Computed values

H/Si(001)-(2×1), H-covered everywhere but the reaction site, reaction CH3* + H* → CH4(g) (recombinative desorption) at neighbouring atoms of two dimers in one row (Si-CH3 and Ge-H), A = 2.36 nm² per surface cell by r²SCAN+rVV10 → change in activation barrier due to zero-point energy -0.11 eV
α-cristobalite SiO2(101) with 4.9 single Si-OH groups per nm², etch step (*CH2)2(*O)SiF + H(g) → (*CH2)(*O)SiF• + *CH3 (H• breaking the Si-C back bond, from the C side; CH2 in place of two of the site's O neighbours), surface area of 1.63 nm² per cell by r²SCAN+rVV10 → change in zero-point energy from the adsorbed state to the transition state 0.06 eV, difference in zero-point vibrational energy between the transition state and the separated reactants 0.09 eV, change in zero-point energy on adsorption, before reaction 0.03 eV